Simulation summary

| Crystal | Symmetry | System | Method | Remark | Smallest-magnitude principal value of the ³¹P hyperfine tensor [MHz] | ³¹P A-tensor principal component of second-largest magnitude [MHz] | Largest-magnitude principal value of the ³¹P hyperfine tensor [MHz] |
|---|---|---|---|---|---|---|---|
| zincblende indium phosphide | F-43m | complex formed by a phosphorus-on-indium antisite and a vacancy on the indium sublattice (P<sub>In</sub>–V<sub>In</sub>), charge 0, spin 1/2, about Cs symmetry, nucleus: P with 3 In at 2.55 to 2.56 Å, with the most spin | HSE06 | a lower, rearranged state exists; the isotropic part lacks core polarization | 46.6 | 47.1 | 763 |
| zincblende gallium phosphide | F-43m | complex formed by magnesium incorporated on the gallium sublattice and zinc incorporated on the gallium sublattice (Mg<sub>Ga</sub>–Zn<sub>Ga</sub>), charge -1, spin 1/2, about Cs symmetry, nucleus: P with 3 Ga at 2.33 to 2.35 Å and 1 Mg at 2.48 Å, 4.05 Å from the atom with the most spin | HSE06 | probably depends on the cell's size; the isotropic part lacks core polarization | 4.24 | 5.13 | 69.2 |